{"compound": "In3AsS3", "space_group": "Cm", "system": "-0.75% biaxial strain in the (010) plane", "method": "HSE", "calculated band gap [eV]": 1.29}
{"compound": "C2Fe3", "space_group": "Cmcm, No. 63", "method": "optPBE-vdW", "remark": "doubtful: it includes the strain energy of another functional's geometry", "enthalpy of formation [eV/atom]": 0.16}
{"compound": "Cl2OSe", "space_group": "P21/m, No. 11", "system": "at 2 GPa", "method": "HLE17", "threshold energy for strong absorption (10 per micrometer) [eV]": 3.434, "reflectance at 589 nm [%]": 15.38, "refractive index at 589 nm": 2.290, "optical extinction coefficient at a wavelength of 589 nm": 0.000, "refractive index at 193 nm": 1.332, "optical extinction coefficient at a wavelength of 193 nm": 0.359}
{"compound": "Ni3ZnO7", "space_group": "R-3", "system": "+2% biaxial strain in the (0001) plane, other dimensions held", "method": "PET-MAD-S 1.6 (machine-learned potential)", "E(ε) − E(0) [meV per atom]": 10.22, "average of the two in-plane principal stresses (tension taken as positive) [GPa]": 7.893}
{"compound": "Cl6PbSi", "space_group": "Fm-3m, No. 225", "method": "DFT-LDA", "enthalpy of formation [eV/atom]": -1.13}
{"compound": "AlCr2O6Sc", "space_group": "R3, No. 146", "method": "LDA+U", "shear modulus (VRH average) [GPa]": 114.2, "modulus of elasticity (Hill average) [GPa]": 295.0, "elastic stiffness coefficient c11 [GPa]": 391.6, "elastic stiffness coefficient c12 [GPa]": 181.1, "elastic stiffness coefficient c13 [GPa]": 162.8, "elastic stiffness coefficient c33 [GPa]": 340.5}
{"compound": "Pt2Sn5", "space_group": "R-3m, No. 166", "method": "PET-OMAD-S (machine-learned potential)", "atomic volume [Å³ per atom]": 23.4}
{"compound": "brookite (titanium dioxide)", "method": "GFN1-xTB (tight binding)", "hole eff. mass (directional harmonic avg.) [m_e]": 3.041, "experimental value": "TiO2 (anatase, I41/amd): hole mass 0.8 m_e"}